First-principles data

Crystal, Symmetry, Functional, Interband imaginary permittivity ε″ at 0.5 eV, Interband imaginary permittivity ε″ at 0.75 eV, Interband imaginary permittivity ε″ at 1 eV, Interband imaginary permittivity ε″ at 1.25 eV, Interband imaginary permittivity ε″ at 1.5 eV, Interband imaginary permittivity ε″ at 2 eV
NaCu3MnS4, P-43m, r²SCAN, 22, 5.6, 5.2, 2.7, 0.97, 2.1